Calculated properties

An O atom (in C9H17N2O3Zr; bonded to C and O; accepting an H bond from O) of the adsorbed product of the step O-Zr(C5H5)(NMe2)2* + O3 → O-Zr(C5H5)(NMe2)(NMeCH2-OOOH)* (earlier: ZrCp(NMe2)3 binds at O-H and loses NMe2 as HNMe2) on α-cristobalite SiO2(101) with 4.9 single silanols per nm² (coverage 0.61 per nm²) was studied in r2SCAN+rVV10 (remark: the product may have lower forms), where its length of the O–C bond equals 1.45 Å, its O-O bond distance equals 1.47 Å, its length of the hydrogen bond accepted from oxygen, measured between H and the acceptor equals 1.78 Å and its height above the topmost non-hydrogen atom of the adsorbate-free surface equals 1.9 Å.
An O atom (bonded to C and Hf) of intact adsorbed Hf(OMe)4 on hydroxylated (-111) surface of monoclinic HfO2 with 2.3 terminal and 2.3 bridging OH groups per nm² (0.76 nm⁻² coverage) was studied in r2SCAN+rVV10 (remark: a bond of the surface opens), where its length of the O–C bond equals 1.39 Å, its length of the O–Hf bond equals 1.92 Å and its height above the topmost non-hydrogen atom of the adsorbate-free surface equals 2.7 Å.